Calculated properties

We ran r²SCAN+rVV10 on triclinic C10H4O4Pb (space group P-1) and found that its V/N is 11.5 Å3/atom.
When tetragonal Y2AlGe2 (space group P4/mbm) is calculated with DFT (r2SCAN), the imaginary dielectric function ε_2 (interband only) at 3 eV is 22 and the imaginary dielectric function ε_2 (interband only) at 5 eV is 8.3.
When rhombohedral TaV2W2 (space group R-3m) is calculated with DFT (r2SCAN), the density of states at the Fermi level with spin-orbit coupling is 1.04 per eV per atom and the cohesive energy per atom with spin-orbit coupling (SOC) is 6.43 eV/atom.
We ran DFT (r2SCAN) on MnScAlS4 (space group Imma) and found that its electric field gradient V_zz at Mn is 1.78 ×10²¹ V/m², its (V_xx − V_yy)/V_zz at the Mn site is 0.53, its Mn quadrupolar coupling constant C_Q (absolute value) is 14.2 MHz, its highest Mn NQR frequency is 4.06 MHz, its electric field gradient V_zz at Sc is 1.44 ×10²¹ V/m² and its (V_xx − V_yy)/V_zz at the Sc site is 0.46.
We ran DFT (r2SCAN) on tetragonal Hf2NiCu3 (space group P4mm) and found that its mean interband ε″ (800–2500 nm) is 20.
When triclinic C7H11NO8Sr (space group P-1) is calculated with r²SCAN+rVV10, the electron effective mass at 16° from [110] is 9.9 m_0 and the electron effective mass at 5° from [1−10] is 21 m_0.
We ran r²SCAN+rVV10 on beta-potassium bismuth sulfide and found that its 11 component of the elastic stiffness tensor in Voigt notation is 87.0 GPa, its 12 component of the elastic stiffness tensor in Voigt notation is 24.0 GPa, its 13 component of the elastic stiffness tensor in Voigt notation is 29.1 GPa, its 33 component of the elastic stiffness tensor in Voigt notation is 68.4 GPa, its 44 component of the elastic stiffness tensor in Voigt notation is 30.8 GPa and its 14 component of the elastic stiffness tensor in Voigt notation is 13.8 GPa.
When cubic Cs2KZnF6 (space group Fm-3m) is calculated with DFT (r2SCAN), the imaginary dielectric function ε_2 (interband only) at 3 eV is 0.04 and the imaginary dielectric function ε_2 (interband only) at 5 eV is 0.00.